First-principles data

| compound | case | functional | remark | result |
|---|---|---|---|---|
| corundum (aluminum oxide) | point defect Ni<sub>i</sub>, M<sub>tot</sub> = 1 μ_B at q = +3, M<sub>tot</sub> = 2 μ_B at q = +2 | HISS | this method missed its lab check | transition level above valence band (+3/+2) 0.92 eV; transition level below conduction band (+3/+2) 8.53 eV |
| the reaction N2H4* → 2 NH2* on Rh(211) precovered with 2.8 CH2CHCH2 per nm² | 1.07 nm² cell | harmonic transition-state theory on RPBE//rev-vdW-DF2 | any barrier to entering the layer is left out | log10 of the reaction probability per collision from the gas (300 °C, if the layer doesn't block it) -6.3 |
| B4 zinc(II) oxide | point defect Rh<sub>Zn</sub>, charge +1, spin 1, about C3v symmetry, nucleus: O with 3 Zn at 1.97 to 2.01 Å and 1 Rh at 2.04 Å, 2.04 Å from the atom with the most spin, mean of 3 alike | HSE06 | - | isotropic ¹⁷O hyperfine coupling a -27.9 MHz; axial ¹⁷O hyperfine coupling b (A∥ = a + 2b) -7.15 MHz; quadrupole coupling eQVzz/h of ¹⁷O 2.63 MHz; field-gradient asymmetry η 0.79; net spin on the atom (in its Voronoi cell) 0.172 electrons; net s spin on the atom (in its PAW sphere) 0.007 electrons |
| the aqueous cleavage of the In-As bond of InCl2(H2O)-AsH2 (a cluster model of InAs) by H3PO4 | 3 further explicit waters, etchant at 1 mol/L, a path on which the metal first binds the new group | ωB97M-V/SMD//B3LYP-D4 | this method missed its lab check; includes the metal's uptake of water; the metal may hold too few waters | electronic energy of the product complex relative to the separated reactants -63.2 kJ/mol |
| an adlayer of MeCp on Si-terminated HfSi(210) (axes b < c < a) | 2.14 nm² cell | rev-vdW-DF2 | not checked against measurements; the surface itself rearranges | mean formation energy per adsorbate (3.7 per nm², against CH4(g) and H2(g)) 5.55 eV |
| an O vacancy near the interface of monoclinic HfO2(001) on amorphous SiO2 | 1.5 Å into the monoclinic HfO2 from interface 1 | HISS | one site in one model; shallow levels aren't counted; the defect moves or rebonds away from this site; its rebonding leaves an atom further out short of a bond | stable charge with the Fermi level at the CBM of monoclinic HfO2 -2 e |
| one Rh dopant at a first-layer Cu lattice site of the Cu(100) slab | - | BEEF-vdW on rescaled rev-vdW-DF2 geometries | the same calculation in rev-vdW-DF2 missed its lab check on pure metals | substitution energy (Rh taken from solid Rh, Cu returned to solid Cu) 0.41 eV; segregation energy (from the like site 5.4 Å deep, negative if this site is favored) 0.49 eV |
| Si–O bond cleavage in Si(OH)<sub>3</sub>-OSi(OSiH<sub>3</sub>)<sub>3</sub> (a cluster model of SiO<sub>2</sub>) by OH⁻ in aqueous solution | 3 additional explicit water molecules, 1 M etchant, associative mechanism | r²SCAN-D4/SMD//B3LYP-D4 | this method missed its lab check | Gibbs energy barrier at 25 °C (largest rise from the reactants or any minimum reached first) 51.9 kJ/mol; log10 of the Eyring rate per bond in s⁻¹ (25 °C, 1 mol/L of etchant) 3.7 |
| nucleophilic cleavage of the Si–Br bond in Si(SiH<sub>3</sub>)<sub>3</sub>–Br (a cluster model for Si following a halogen etch) by the F⁻ anion in aqueous media | 2 additional explicit water molecules, 1 M etchant, associative mechanism | LC-ωPBE-D3(BJ)/SMD//B3LYP-D4 | this method missed its lab check; rough, as its top isn't a saddle | Gibbs energy barrier at 25 °C (largest rise from the reactants or any minimum reached first) 32.0 kJ/mol; log10 of the Eyring rate per bond in s⁻¹ (25 °C, 1 mol/L of etchant) 7.2 |
| amorphous SiO2 with 4.1 OH per nm² | band of the rock of CH3 bonded to N (mixed with the rock of CH3 bonded to C; the higher in wavenumber of 2 such; 2 modes per cell) at the reacting site before the step O-H* + (O)2Hf(NEtMe)2* → (O)3Hf(NEtMe)* + HNEtMe (earlier: Hf(NEtMe)4 binds at O-H and loses NEtMe as HNEtMe, then the grafted group loses NEtMe as HNEtMe to another O-H), 1.5 nm² cell | r²SCAN+rVV10 | such values missed their lab check in r2SCAN+rVV10; one small patch, and a learned potential made the glass | harmonic wavenumber of the band's lowest mode 1235 cm-1; harmonic wavenumber of the band's highest mode 1240 cm-1 |
| reaction Ir(acac)(CO)<sub>2</sub>* → Ir(CH<sub>3</sub>C(O)CC(CH<sub>3</sub>)O)(CO)<sub>2</sub>* + H* on Ir(111) precovered with 11.2 Al per nm² | 1.61 nm² cell, acac: acetylacetonate | harmonic transition-state theory on r²SCAN+rVV10//rev-vdW-DF2 | the same calculation in rev-vdW-DF2 missed its lab check on clean surfaces' barriers; the barrier may be far too high, as the path may not begin at the reactant's lowest pose; the surface itself rearranges; the search may have missed a lower arrangement of the layer; the barrier may be too low, as DFT didn't follow the whole path; may be too fast, as any rise to the separated fragments isn't counted | log10 of the reaction probability per collision from the gas (300 °C) 0.0 |
| amorphous InGaZnO<sub>4</sub> with 6.9 OH/nm² | band of the bend of OH bonded to Ga and In (one mode per cell) at the reacting site after the step O-H* + O-HfCl3* → (O)2HfCl2* + HCl (earlier: HfCl4 binds at O-H and loses Cl as HCl), lateral cell size 1.2 nm² | PBEsol | such values missed their lab check in r2SCAN+rVV10; one small patch, and a learned potential made the glass; the product may have lower forms | harmonic wavenumber 796 cm-1 |